Computed values

compound & space group & functional & atomic volume [A^3/atom] \\
\hline
C16H13ClO2 & P2_1 & r2SCAN+rVV10 & 9.7 \\
C12H21ClO3Sn2 & P-1 & r2SCAN+rVV10 & 10.1 \\